First-principles data

When Ba3BiO (Pm-3m) (+1% biaxial strain in the (111) plane) is calculated with r2SCAN meta-GGA, the average volume per atom is 32.7 Å^3/atom.